DFT results

- Hf7Ge16SiO48 [P2]: hybrid DFT (HSE06) calculated band gap 5.66 eV
- PZT 75/25 (Pb4Zr3TiO12) [I4mm]: DFT (r2SCAN) calculated band gap 2.71 eV
- ditantalum boride (Ta2B) [P-3m1]: DFT (r2SCAN) calculated band gap 0.00 eV [experimental value: Ta2B (C16 (Al2Cu type), I4/mcm): band gap = 0 eV (a metal, no gap)]
- ZnSc3InGa4TiO15 [C2]: DD-RSH-CAM with spin-orbit coupling calculated band gap 5.68 eV
- AgAlSnSe4 [Imma]: hybrid DFT (HSE06) calculated band gap 0.67 eV [experimental value: AgAlSnSe4 (tetragonal): band gap = 1.85 eV]
- Cs2AgScF6 [Fm-3m]: hybrid DFT (HSE06) calculated band gap 5.73 eV
- Mg15AlTe16 [C2/m]: hybrid DFT (HSE06) calculated band gap 2.96 eV
- Cd4(SH)S3Br [P2_1/m]: r2SCAN+rVV10 calculated band gap 1.91 eV
- RbAlTi2N4 [R-3m]: r2SCAN+rVV10 calculated band gap 1.28 eV
- MgZrF6 [R-3]: hybrid DFT (HSE06) calculated band gap 9.26 eV
- lanthanum copper oxyselenide (LaCuOSe) [P4/nmm]: hybrid DFT (HSE06) calculated band gap 2.70 eV [experimental value: band gap = 2.82 eV (tetragonal, direct)]
- RbAlSi [P4/nmm]: hybrid DFT (HSE06) calculated band gap 0.00 eV
- stannite-type Ag2ZnGeSe4: r2SCAN+rVV10 calculated band gap 0.21 eV
- indium antimonate (InSbO4) [P2_1/c]: hybrid DFT (HSE06) calculated band gap 2.81 eV
- Sr8Ca7PdO16 [Cmcm]: DFT (r2SCAN) calculated band gap 1.52 eV
- CoGa5O9 [P-3]: hybrid DFT (HSE06) calculated band gap 4.37 eV